Relaxed structures from a DFT study of the reaction Si-CH3 + CH3OH → Si-OCH3 + CH4 of one molecule with one Si-CH3 bond in organosilicate glass (SiCOH) with one methyl group to each Si (modelled as Si22C22O33H66)

They can include metastable forms, forms that only their symmetry keeps from distorting, and reference structures, such as a clean host or a free molecule. Many lattices were held, and may come from another functional. Learned potentials proposed many of the starting structures, and made any amorphous part.

A cell of the film with the gas or its products, at a minimum along the reaction's path (23 C, 70 H, 34 O and 22 Si atoms), relaxed in r2SCAN+rVV10:
149
Lattice="11.0894 -0.0019 -0.0105 -0.0254 12.0279 0.3979 -0.02 0.3939 12.4046" pbc="T T T"
H 1.083 1.724 0.164
C 0.89 2.795 0.282
O 5.6 4.944 0.459
H 10.951 2.906 0.622
O 6.263 7.438 0.838
Si 6.537 9.05 0.853
H 3.323 9.677 0.854
C 4.146 10.404 0.872
O 3.61 3.303 1
H 6.396 1.978 1.078
O 3.791 6.713 1.266
Si 5.336 6.237 1.418
H 3.827 11.288 1.434
Si 2.075 3.498 1.496
Si 2.193 6.622 1.528
O 5.282 9.852 1.514
H 10.843 0.138 1.692
H 9.456 4.287 1.736
H 9.017 2.57 1.764
O 1.763 5.074 1.765
O 7.799 9.328 1.837
H 10.047 7.166 1.868
H 7.794 3.8 2.095
H 8.482 6.402 2.144
H 0.991 10.937 2.124
C 8.847 3.538 2.25
H 7.689 0.268 2.321
C 9.255 7.021 2.605
H 1.203 0.392 2.691
C 0.462 11.669 2.746
H 1.75 8.697 2.766
O 1.944 2.731 2.923
C 1.694 7.627 2.979
Si 8.581 8.656 3.094
C 5.663 5.836 3.186
H 6.272 0.701 3.296
H 0.677 7.402 3.304
H 6.698 5.563 3.408
H 9.672 6.467 3.447
H 5.026 4.994 3.487
O 9.806 9.623 3.498
H 3.14 10.334 3.628
H 6.875 11.075 3.706
C 7.163 12.13 3.68
H 5.412 6.691 3.823
H 2.364 7.434 3.824
Si 9.254 3.444 4.047
H 4.154 8.907 3.952
H 4.855 10.527 4.064
Si 10.68 10.833 4.127
C 3.955 9.941 4.237
H 4.061 0.61 4.324
O 10.86 3.399 4.265
O 7.532 8.542 4.344
Si 1.328 2.992 4.41
Si 8.297 0.556 4.677
O 8.544 2.155 4.709
H 2.238 5.263 4.731
O 8.676 4.748 4.82
O 9.715 11.857 4.93
O 1.441 1.592 5.228
O 0.646 10.206 5.198
H 3.356 4.025 5.317
C 2.299 4.309 5.266
H 3.67 9.995 5.286
C 4.19 0.901 5.37
H 4.651 1.896 5.387
H 10.569 7.378 5.473
H 0.254 5.798 5.652
H 4.901 0.208 5.828
Si 7.539 8.297 5.954
C 10.595 6.463 6.075
Si 2.559 0.943 6.224
Si 8.955 5.62 6.162
H 2.089 8.001 6.217
H 1.955 4.46 6.293
O 7.756 6.717 6.276
H 5.132 8.213 6.408
O 8.81 9.133 6.544
H 5.745 9.876 6.543
O 7.593 12.171 6.493
C 5.971 8.826 6.751
Si 1.109 10.191 6.755
H 10.934 6.736 7.079
C 2.097 8.666 7.086
O 2.014 11.501 7.077
H 3.137 8.919 7.309
O 8.876 4.62 7.439
O 2.705 1.869 7.555
O 10.883 10.25 7.712
H 4.526 4.796 7.832
H 3.241 6.011 7.775
H 6.061 8.701 7.837
H 1.69 8.12 7.94
Si 9.405 9.653 7.955
O 8.952 1.331 8.059
H 5.748 1.397 8.11
Si 7.826 12.222 8.1
C 3.988 5.544 8.425
C 6.243 0.521 8.543
O 8.425 10.779 8.579
O 0.363 1.803 8.75
H 4.708 6.312 8.72
H 5.532 11.699 8.842
Si 1.943 2.07 8.978
O 9.433 8.427 9.003
Si 8.969 4.736 9.06
Si 9.921 1.815 9.272
O 2.145 3.617 9.435
O 10.066 5.89 9.409
H 6.99 6.133 9.414
H 6.576 4.417 9.499
H 3.651 8.393 9.536
H 6.386 0.712 9.612
O 9.503 3.333 9.671
C 7.331 5.157 9.78
Si 3.186 4.773 9.893
Si 10.157 7.39 10.018
O 0.645 7.791 10.091
C 2.664 0.888 10.198
H 2.566 11.899 10.194
H 3.724 1.114 10.357
C 3.334 8.54 10.573
H 3.052 9.591 10.692
C 9.741 0.73 10.754
O 2.357 5.866 10.771
O 4.302 4.101 10.87
H 7.361 5.202 10.874
H 6.033 9.849 10.869
H 9.963 11.718 10.914
Si 1.936 7.422 11.003
H 8.717 0.75 11.142
H 7.762 9.624 11.121
H 2.161 0.909 11.168
H 4.189 8.337 11.226
H 10.402 1.064 11.559
H 8.299 7.292 11.637
C 6.859 10.058 11.556
H 7 11.143 11.581
H 0.945 3.668 11.706
C 9.382 7.441 11.676
H 6.893 2.742 11.829
H 5.539 1.629 12.115
H 9.579 8.386 12.19
H 4.348 11.101 12.246
H 9.806 6.638 12.287
Si 4.841 3.958 12.398
C 6.021 2.549 12.464
O 1.478 7.576 12.564

A cell of the film after the reaction, with the volatile product taken out (22 C, 66 H, 34 O and 22 Si atoms), relaxed in r2SCAN+rVV10:
144
Lattice="11.0894 -0.0019 -0.0105 -0.0254 12.0279 0.3979 -0.02 0.3939 12.4046" pbc="T T T"
H 1.135 1.83 0.117
C 0.95 2.896 0.283
O 5.718 4.922 0.462
H 11.006 2.996 0.616
O 6.312 7.437 0.879
H 6.353 1.904 0.979
O 3.663 3.364 1.029
O 3.823 6.645 1.086
Si 6.488 9.044 1.107
H 3.685 10.294 1.068
Si 5.364 6.22 1.389
Si 2.128 3.537 1.539
Si 2.26 6.626 1.531
H 9.026 2.499 1.738
H 9.472 4.213 1.688
H 10.258 7.14 1.658
H 4.829 11.505 1.715
O 7.943 9.273 1.802
O 1.83 5.101 1.899
C 4.345 10.54 1.911
H 8.737 6.311 2.03
H 1.009 10.962 2.042
H 10.729 12.07 1.951
H 7.809 3.739 2.056
O 5.299 9.511 2.134
C 8.861 3.474 2.212
H 7.597 0.113 2.329
C 9.514 6.962 2.439
H 1.087 0.472 2.537
C 0.415 11.674 2.627
H 2.125 8.783 2.676
H 3.734 10.637 2.813
O 1.986 2.708 2.931
C 1.979 7.738 2.967
Si 8.763 8.538 3.005
C 5.58 5.833 3.175
H 6.231 0.662 3.322
H 9.999 6.428 3.261
H 6.609 5.579 3.445
H 0.976 7.651 3.392
H 4.939 4.987 3.453
O 9.928 9.526 3.518
C 7.094 12.05 3.71
H 5.289 6.697 3.782
H 2.706 7.521 3.758
H 6.761 11.012 3.81
Si 9.262 3.39 4.011
Si 10.722 10.832 4.056
O 10.867 3.317 4.244
O 7.686 8.257 4.194
Si 1.342 2.943 4.415
Si 8.29 0.507 4.651
O 8.526 2.109 4.662
H 2.244 5.213 4.75
O 8.698 4.71 4.772
O 9.703 11.814 4.844
H 3.967 11.98 4.865
H 4.559 1.544 4.984
O 0.763 10.326 5.117
O 1.472 1.533 5.213
C 4.15 0.593 5.343
C 2.275 4.268 5.301
H 3.327 3.978 5.407
H 10.488 7.409 5.438
H 0.241 5.857 5.536
Si 7.486 8.16 5.801
H 5.039 8.012 5.888
H 5.587 9.701 5.892
C 10.573 6.478 6.008
Si 8.969 5.571 6.125
Si 2.559 0.862 6.229
H 1.875 7.921 6.227
H 1.884 4.432 6.31
O 7.732 6.625 6.294
C 5.796 8.698 6.279
H 4.887 12.155 6.371
O 8.626 9.122 6.454
O 7.638 12.135 6.492
Si 1.077 10.192 6.708
H 10.936 6.732 7.009
C 2.065 8.665 7.006
H 3.136 8.887 7.008
O 1.919 11.496 7.193
O 8.971 4.553 7.392
H 5.693 8.725 7.37
O 2.81 1.856 7.495
O 10.78 10.165 7.547
H 3.291 6.126 7.757
Si 9.314 9.568 7.844
H 4.665 5.02 7.882
O 9.13 1.207 8.004
H 1.801 8.219 7.968
Si 7.909 12.183 8.092
H 5.97 1.541 8.167
C 4.036 5.715 8.447
C 6.38 0.608 8.571
O 8.399 10.694 8.568
O 0.496 1.817 8.728
H 4.671 6.54 8.787
O 9.393 8.284 8.807
Si 2.073 2.119 8.926
H 5.59 11.86 8.856
Si 9 4.64 9.02
Si 10.051 1.747 9.23
H 6.936 5.927 9.25
O 2.247 3.685 9.315
H 6.617 4.198 9.406
O 10.046 5.815 9.447
H 6.553 0.748 9.644
O 9.55 3.241 9.624
H 3.365 8.729 9.588
C 7.32 4.993 9.674
Si 3.201 4.88 9.86
Si 10.032 7.353 9.969
C 2.831 1 10.183
H 3.909 1.181 10.244
O 0.489 7.821 10.18
H 2.657 11.988 10.271
C 9.907 0.644 10.702
O 2.28 5.93 10.693
C 3.147 8.67 10.658
H 7.316 5.092 10.764
O 4.279 4.227 10.889
H 10.234 11.661 10.864
H 8.869 0.562 11.045
Si 1.816 7.452 11.035
H 2.849 9.67 10.994
H 2.406 1.126 11.183
H 4.065 8.394 11.185
H 7.18 10.059 11.232
H 7.969 7.436 11.284
H 5.446 10.358 11.446
H 10.502 1.028 11.536
C 9.039 7.51 11.5
H 6.853 2.7 11.737
H 1.017 3.812 11.73
C 6.421 10.402 11.943
H 5.444 1.652 11.994
H 9.214 8.464 12.007
H 9.285 6.709 12.201
H 6.633 11.455 12.166
C 5.978 2.529 12.374
Si 4.865 3.996 12.384
O 1.408 7.51 12.618

A cell of the film after the reaction, with the volatile product taken out (22 C, 66 H, 34 O and 22 Si atoms), relaxed in r2SCAN+rVV10:
144
Lattice="11.0894 -0.0019 -0.0105 -0.0254 12.0279 0.3979 -0.02 0.3939 12.4046" pbc="T T T"
H 1.143 1.825 0.13
C 0.955 2.892 0.285
O 5.723 4.934 0.458
H 11.01 2.995 0.611
O 6.3 7.453 0.869
H 6.352 1.922 0.97
O 3.664 3.38 1.021
H 3.735 10.457 1.015
O 3.815 6.644 1.069
Si 6.465 9.061 1.09
Si 5.357 6.232 1.379
Si 2.131 3.544 1.538
Si 2.253 6.631 1.52
H 10.744 0.094 1.578
H 9.035 2.522 1.724
H 9.485 4.236 1.682
H 10.24 7.174 1.652
O 7.912 9.301 1.8
H 4.887 11.557 1.821
O 1.824 5.107 1.895
C 4.356 10.602 1.91
H 7.819 3.764 2.043
H 8.722 6.338 2.02
H 0.982 10.992 2.036
O 5.253 9.516 2.095
C 8.87 3.495 2.201
H 7.591 0.126 2.332
C 9.495 6.992 2.431
H 1.091 0.486 2.556
H 2.115 8.794 2.649
C 0.404 11.702 2.638
H 3.7 10.651 2.784
O 2 2.718 2.933
C 1.975 7.752 2.95
Si 8.739 8.565 2.999
C 5.572 5.854 3.168
H 6.231 0.685 3.327
H 9.98 6.46 3.254
H 6.599 5.587 3.435
H 0.973 7.662 3.376
H 4.92 5.019 3.453
O 9.904 9.556 3.507
H 2.703 7.544 3.742
C 7.09 12.068 3.714
H 5.294 6.726 3.77
H 6.752 11.032 3.82
Si 9.269 3.408 3.999
Si 10.708 10.85 4.059
O 10.873 3.324 4.234
O 7.669 8.28 4.194
Si 1.347 2.951 4.413
Si 8.286 0.529 4.653
O 8.525 2.13 4.651
O 8.71 4.731 4.759
H 2.245 5.222 4.755
O 9.697 11.831 4.86
H 3.967 11.985 4.86
H 4.569 1.539 5
O 0.745 10.325 5.116
O 1.475 1.541 5.211
C 4.148 0.587 5.345
C 2.274 4.275 5.305
H 3.325 3.987 5.419
H 10.49 7.429 5.436
H 0.248 5.881 5.546
Si 7.477 8.173 5.801
H 5.034 7.992 5.911
H 5.556 9.69 5.894
C 10.574 6.499 6.01
Si 8.972 5.586 6.117
Si 2.556 0.863 6.227
H 1.884 7.931 6.217
H 1.875 4.438 6.312
O 7.732 6.636 6.285
C 5.784 8.694 6.289
H 4.878 12.137 6.375
O 8.613 9.138 6.455
O 7.627 12.167 6.495
Si 1.066 10.194 6.707
H 10.928 6.757 7.013
C 2.06 8.671 7.003
H 3.129 8.9 7.019
O 1.907 11.5 7.189
O 8.971 4.561 7.379
H 5.689 8.729 7.381
O 2.813 1.854 7.495
O 10.772 10.167 7.551
H 3.284 6.117 7.734
Si 9.301 9.584 7.846
H 4.679 5.039 7.882
O 9.135 1.223 8.002
H 1.789 8.216 7.959
Si 7.906 12.208 8.093
H 5.979 1.579 8.179
C 4.032 5.728 8.434
C 6.384 0.643 8.58
O 8.39 10.717 8.563
O 0.501 1.821 8.732
H 4.647 6.569 8.769
O 9.367 8.304 8.815
Si 2.078 2.123 8.925
H 5.588 11.9 8.869
Si 8.998 4.65 9.007
Si 10.056 1.761 9.229
H 6.918 5.913 9.221
O 2.254 3.691 9.307
H 6.62 4.182 9.39
O 10.033 5.833 9.433
O 9.56 3.258 9.616
H 3.347 8.761 9.587
H 6.565 0.781 9.651
C 7.312 4.988 9.655
Si 3.199 4.894 9.849
Si 10.016 7.367 9.967
C 2.836 1.008 10.187
H 3.915 1.181 10.243
O 0.472 7.836 10.175
H 2.653 11.995 10.281
C 9.902 0.664 10.705
H 7.302 5.096 10.744
O 2.268 5.944 10.672
C 3.129 8.689 10.657
O 4.278 4.251 10.883
H 10.224 11.679 10.873
H 8.864 0.59 11.048
Si 1.802 7.463 11.024
H 2.826 9.683 11.004
H 2.414 1.144 11.187
H 4.048 8.411 11.182
H 7.178 10.081 11.218
H 7.957 7.424 11.288
H 5.44 10.367 11.42
H 10.499 1.05 11.538
C 9.026 7.505 11.501
H 6.85 2.712 11.726
H 1.027 3.8 11.727
C 6.411 10.417 11.924
H 5.439 1.666 11.989
H 9.194 8.456 12.017
H 9.281 6.7 12.196
H 6.614 11.471 12.15
C 5.975 2.543 12.365
Si 4.866 4.012 12.376
O 1.396 7.51 12.609

A cell of the film after the gas was taken out (22 C, 66 H, 33 O and 22 Si atoms), relaxed in r2SCAN+rVV10:
143
Lattice="11.0894 -0.0019 -0.0105 -0.0254 12.0279 0.3979 -0.02 0.3939 12.4046" pbc="T T T"
C 5.821 2.033 0.204
Si 4.713 3.502 0.159
H 0.967 1.728 0.29
O 1.295 7.055 0.347
C 0.782 2.799 0.419
O 5.542 4.829 0.628
H 10.829 2.915 0.711
O 6.131 7.351 1.012
Si 6.327 8.979 1.142
H 6.192 1.861 1.219
O 3.474 3.297 1.194
O 3.658 6.558 1.296
H 3.95 9.458 1.525
Si 5.207 6.132 1.55
Si 1.934 3.462 1.688
Si 2.08 6.549 1.685
H 8.922 2.474 1.9
H 9.389 4.185 1.879
H 10.043 7.106 1.927
O 1.621 5.027 2.029
O 7.723 9.235 1.961
C 4.877 9.688 2.061
H 7.71 3.726 2.196
H 8.504 6.291 2.23
H 4.955 10.776 2.152
H 0.858 10.882 2.247
H 10.612 12.031 2.151
C 8.754 3.447 2.378
C 9.265 6.936 2.676
H 0.974 0.383 2.75
C 0.28 11.607 2.831
H 1.983 8.692 2.882
H 7.432 12.027 2.902
O 1.786 2.645 3.086
C 1.765 7.648 3.125
H 4.793 9.273 3.073
Si 8.523 8.534 3.192
C 5.457 5.752 3.336
H 6.083 0.549 3.486
H 9.711 6.4 3.516
H 0.734 7.6 3.483
H 4.833 4.894 3.616
H 6.493 5.512 3.596
O 9.698 9.522 3.681
C 6.96 11.96 3.89
H 5.157 6.602 3.959
H 2.422 7.368 3.957
H 6.654 10.919 4.031
Si 9.109 3.344 4.185
Si 10.549 10.78 4.245
O 7.443 8.311 4.399
O 10.704 3.253 4.461
Si 1.181 2.87 4.586
Si 8.139 0.463 4.824
O 8.342 2.067 4.81
O 8.536 4.661 4.943
H 2.085 5.137 4.917
O 9.567 11.793 5.045
H 3.802 11.851 5.004
H 4.396 1.427 5.088
O 0.558 10.213 5.308
O 1.327 1.454 5.37
C 3.994 0.481 5.467
H 3.188 3.902 5.542
C 2.133 4.188 5.46
H 10.345 7.325 5.604
H 0.082 5.771 5.791
Si 7.317 8.139 6.01
C 10.401 6.415 6.212
H 4.877 8.006 6.164
H 5.435 9.693 6.229
Si 8.788 5.521 6.298
Si 2.417 0.769 6.372
O 7.555 6.583 6.432
H 1.738 7.845 6.386
H 1.763 4.344 6.479
H 4.741 12.06 6.497
C 5.649 8.672 6.563
O 8.494 9.05 6.668
O 7.478 12.095 6.662
Si 0.913 10.103 6.891
H 10.731 6.703 7.214
C 1.909 8.578 7.18
H 2.977 8.812 7.204
O 1.769 11.41 7.343
O 2.695 1.76 7.636
O 8.751 4.503 7.565
H 5.575 8.65 7.657
O 10.64 10.09 7.77
H 3.22 6.064 7.935
O 9.003 1.167 8.146
H 4.585 4.948 8.072
H 1.635 8.113 8.131
Si 9.162 9.521 8.061
H 5.852 1.548 8.323
Si 7.765 12.156 8.258
C 3.949 5.64 8.634
C 6.248 0.616 8.741
O 8.244 10.668 8.742
O 0.38 1.737 8.863
H 4.582 6.456 8.996
H 5.446 11.878 9.04
Si 1.957 2.042 9.062
O 9.212 8.269 9.071
Si 8.858 4.581 9.19
Si 9.938 1.69 9.37
O 2.127 3.615 9.432
H 6.793 5.843 9.576
O 9.903 5.773 9.566
H 6.498 4.105 9.661
H 3.265 8.64 9.734
H 6.427 0.77 9.81
O 9.461 3.192 9.764
C 7.207 4.893 9.932
Si 3.081 4.79 10.017
Si 9.92 7.287 10.15
C 2.711 0.945 10.339
O 0.39 7.743 10.296
H 3.788 1.127 10.403
H 2.538 11.927 10.446
C 9.78 0.587 10.841
C 3.059 8.564 10.805
O 2.156 5.838 10.854
H 7.255 4.939 11.025
H 10.063 11.592 10.995
O 4.132 4.105 11.055
H 8.748 0.545 11.204
Si 1.704 7.37 11.173
H 2.796 9.563 11.169
H 2.281 1.091 11.334
H 3.977 8.251 11.313
H 7.289 9.729 11.283
H 5.554 10.088 11.303
H 7.964 7.218 11.639
H 10.405 0.946 11.664
C 9.042 7.361 11.753
H 0.887 3.688 11.856
C 6.48 10.157 11.883
H 6.666 2.567 11.951
H 6.702 11.222 12.02
H 5.266 1.527 12.289
H 9.203 8.315 12.265
H 9.414 6.566 12.406

A cell of the film with the gas or its products, at a minimum along the reaction's path (23 C, 70 H, 34 O and 22 Si atoms), relaxed in r2SCAN+rVV10:
149
Lattice="11.7805 -0.0868 0.4694 -0.0951 12.0112 -0.5051 0.4679 -0.5009 11.1745" pbc="T T T"
O 0.864 10.704 0.213
C 10.441 0.141 0.476
H 10.806 1.172 0.476
Si 2.678 5.685 0.639
H 8.033 9.251 0.582
Si 2.446 10.766 0.599
H 9.555 4.813 0.811
H 2.769 1.203 0.921
O 2.992 7.234 0.985
C 8.922 8.738 0.96
O 7.472 2.879 1.087
C 10.376 4.147 1.109
H 7.2 11.845 1.095
H 5.622 8.897 1.154
H 10.104 -0.108 1.489
H 4.231 0.414 1.482
H 8.59 7.844 1.5
C 3.14 0.424 1.591
H 11.171 4.751 1.565
H 9.418 9.407 1.666
H 10.001 3.436 1.845
O 2.709 9.721 1.815
H 0.718 1.304 1.987
H 2.42 3.631 1.994
H 5.73 7.434 2.143
Si 3.439 8.298 2.145
C 5.283 8.434 2.086
C 6.899 11.572 2.113
C 2.437 4.708 2.182
H 7.037 10.496 2.222
H 5.833 11.783 2.227
H 2.894 0.699 2.619
H 5.127 1.941 2.607
H 0.433 2.941 2.609
C 0.158 1.89 2.718
Si 7.316 3.098 2.691
H 4.968 3.681 2.669
H 1.493 4.987 2.662
H 7.366 5.57 2.692
H 10.877 1.716 2.941
H 3.234 4.899 2.905
H 5.665 9.022 2.925
C 5.527 2.837 3.086
H 11.301 9.081 3.052
H 8.927 4.93 3.244
C 7.845 4.776 3.276
O 8.313 1.99 3.39
O 9.345 11.648 3.47
Si 8.038 0.451 3.842
C 2.881 7.767 3.827
H 9.788 8.508 3.786
H 1.796 7.627 3.88
C 10.689 9.102 3.961
H 3.363 6.835 4.14
H 5.326 2.787 4.157
H 3.441 11.122 4.189
H 7.523 4.887 4.32
Si 0.361 1.316 4.443
H 4.748 0.383 4.49
Si 10.335 10.832 4.483
O 11.744 11.637 4.549
H 3.155 8.535 4.559
H 11.257 8.615 4.762
H 7.552 8.855 4.84
H 0.603 4.845 4.91
O 1.852 1.573 5.035
H 4.32 4.845 5.043
C 4.12 -0.126 5.224
O 7.306 0.535 5.301
H 1.318 10.002 5.347
H 6.61 10.245 5.399
H 4.681 11.387 5.439
C 7.187 9.377 5.733
O 11.046 2.025 5.8
C 1.103 4.919 5.882
H 1.739 5.809 5.859
H 1.736 4.035 5.998
O 9.622 10.86 5.955
Si 2.979 1.036 6.081
C 4.646 5.014 6.074
H 5.575 5.592 6.052
H 7.815 6.485 6.244
H 6.512 8.695 6.258
O 6.306 2.775 6.36
H 1.624 8.639 6.429
C 1.217 9.651 6.379
Si 7.253 1.488 6.605
H 3.883 5.615 6.576
O 3.712 2.365 6.657
Si 8.61 9.901 6.794
Si 4.918 3.411 6.94
O 8.713 2.004 7.003
H 11.927 9.505 7.074
Si 10.299 2.253 7.219
H 8.312 5.086 7.203
O 2.271 0.277 7.332
C 8.056 6.147 7.258
O 9.477 8.619 7.261
O 10.895 6.441 7.492
Si 2.052 10.824 7.532
O 10.47 3.837 7.559
Si 11.606 4.985 7.66
O 6.587 0.621 7.804
H 5.132 7.843 7.79
H 7.161 6.25 7.878
Si 9.475 7.13 7.904
O 3.559 10.306 7.907
O 8.11 10.709 8.121
H 10.856 0.14 8.291
H 1.54 7.826 8.281
O 5.049 3.664 8.537
H 2.935 6.746 8.517
C 10.952 1.197 8.558
O 0.454 4.953 8.703
H 12.009 1.396 8.759
H 7.803 3.658 8.75
C 5.412 8.26 8.761
H 6.501 8.367 8.789
O 1.209 11.032 8.901
C 2.1 7.247 9.019
Si 7.095 -0.217 9.102
Si 4.592 9.886 9.092
H 2.35 2.691 9.153
O 5.724 11.051 9.242
H 10.405 1.373 9.487
O 9.44 7.284 9.522
H 5.134 7.528 9.527
H 3.195 1.225 9.643
H 9.21 3.609 9.827
C 8.118 3.655 9.793
Si 1.004 6.019 9.822
H 2.513 7.938 9.758
C 2.996 2.263 9.927
Si 4.561 3.227 10.031
O 7.758 0.788 10.179
H 7.807 4.61 10.238
O 11.325 9.065 10.162
H 11.689 3.461 10.514
O 3.795 9.781 10.494
Si 12.082 10.44 10.62
O 5.747 2.371 10.743
Si 10.447 7.805 10.697
Si 7.381 2.28 10.755
H 2.413 2.264 10.854
O 4.364 4.597 10.904
O 1.786 5.13 10.925
H 10.042 -0.405 10.983
O 11.507 6.613 11.037
O 11.321 2.872 11.192

A cell of the film with the gas or its products, at a minimum along the reaction's path (23 C, 70 H, 34 O and 22 Si atoms), relaxed in r2SCAN+rVV10:
149
Lattice="11.7805 -0.0868 0.4694 -0.0951 12.0112 -0.5051 0.4679 -0.5009 11.1745" pbc="T T T"
O 0.908 10.613 0.232
C 10.516 0.09 0.519
H 9.713 4.535 0.536
H 10.96 1.089 0.57
H 11.341 3.801 0.632
Si 2.662 5.611 0.616
Si 2.484 10.709 0.632
H 7.979 8.766 0.729
H 5.558 8.951 0.84
H 2.815 1.147 0.961
O 2.884 7.175 0.974
C 8.966 8.412 1.039
H 10.048 11.852 1.014
O 7.517 2.88 1.08
C 10.491 4.175 1.219
H 7.077 11.803 1.156
H 5.732 7.312 1.481
H 4.237 0.349 1.601
H 11.123 5.967 1.585
H 8.829 7.484 1.605
C 3.143 0.367 1.652
C 5.347 8.314 1.705
H 9.399 9.162 1.705
H 10.083 3.354 1.808
O 2.777 9.657 1.835
H 2.403 3.557 1.975
H 0.805 1.552 2.074
C 2.393 4.637 2.149
O 10.891 5.199 2.131
Si 3.53 8.222 2.055
H 7.176 10.402 2.224
C 6.91 11.461 2.185
H 5.842 11.541 2.404
H 4.947 3.492 2.586
H 1.421 4.904 2.574
H 5.904 8.705 2.561
H 2.849 0.645 2.667
H 5.215 1.764 2.659
Si 7.336 3.044 2.693
C 0.136 1.97 2.828
H 0.242 3.057 2.834
H 3.163 4.855 2.894
H 7.202 5.489 2.852
H 10.888 1.658 3.003
C 5.553 2.717 3.069
H 11.305 9.026 3.067
H 8.873 4.964 3.157
C 7.82 4.712 3.319
O 8.337 1.914 3.357
O 9.376 11.596 3.498
C 3.2 7.706 3.8
Si 8.065 0.394 3.867
H 9.829 8.446 3.869
H 2.131 7.544 3.972
C 10.728 9.055 3.999
H 5.342 2.732 4.141
H 3.734 6.788 4.067
H 3.467 11.086 4.226
H 7.622 4.737 4.398
Si 0.38 1.28 4.503
H 3.536 8.491 4.487
Si 10.389 10.794 4.5
O 11.808 11.587 4.505
H 4.768 0.361 4.581
H 0.419 4.91 4.708
H 11.333 8.583 4.78
H 7.622 8.911 4.826
H 4.307 4.751 5.047
O 1.873 1.544 5.083
C 4.129 -0.17 5.29
O 7.354 0.524 5.332
H 1.431 9.931 5.332
H 6.651 10.255 5.442
H 4.679 11.332 5.508
C 1.003 4.92 5.636
H 1.677 5.782 5.59
H 1.609 4.009 5.668
C 7.255 9.395 5.741
O 11.051 1.875 5.93
O 9.713 10.858 5.991
Si 2.975 0.983 6.142
C 4.586 4.944 6.087
H 5.48 5.575 6.092
H 7.885 6.472 6.173
H 6.607 8.677 6.25
O 6.302 2.743 6.379
H 1.861 8.573 6.38
C 1.357 9.542 6.353
Si 7.261 1.467 6.639
H 3.769 5.5 6.556
H 0.295 9.375 6.568
O 3.717 2.294 6.745
Si 8.673 9.912 6.813
Si 4.91 3.365 6.971
O 8.706 1.984 7.093
H 8.311 5.086 7.184
C 8.081 6.154 7.204
Si 10.289 2.259 7.299
O 9.516 8.625 7.302
O 2.227 0.219 7.37
O 10.926 6.451 7.45
O 10.456 3.866 7.488
Si 11.631 4.983 7.524
Si 2.078 10.75 7.548
O 6.579 0.588 7.823
H 7.17 6.298 7.79
H 5.191 7.873 7.77
Si 9.502 7.111 7.882
O 3.604 10.327 7.957
O 8.163 10.724 8.132
H 1.537 7.853 8.326
O 0.6 4.919 8.5
H 2.975 6.821 8.468
H 10.804 0.274 8.632
O 5.067 3.642 8.562
C 10.943 1.353 8.751
H 7.702 3.7 8.764
C 5.452 8.252 8.762
H 6.542 8.346 8.82
H 12.015 1.537 8.879
O 1.183 10.883 8.894
C 2.125 7.243 9.016
Si 7.132 -0.224 9.119
Si 4.642 9.876 9.126
H 2.345 2.67 9.237
O 5.786 11.029 9.292
O 9.456 7.202 9.508
H 5.147 7.497 9.495
H 3.24 1.197 9.624
H 10.432 1.658 9.669
Si 1.07 5.91 9.701
C 8.072 3.692 9.789
H 9.164 3.71 9.754
H 2.514 7.888 9.807
C 3.03 2.217 9.96
Si 4.589 3.196 10.056
O 7.81 0.801 10.169
H 7.743 4.625 10.265
O 11.301 8.964 10.276
O 3.849 9.757 10.528
Si 10.46 7.644 10.713
Si 12.103 10.33 10.659
O 5.772 2.328 10.758
Si 7.405 2.279 10.757
O 1.842 5.008 10.802
H 2.501 2.166 10.917
O 4.412 4.561 10.941
H 10.13 -0.369 11.01
O 11.545 6.439 10.95
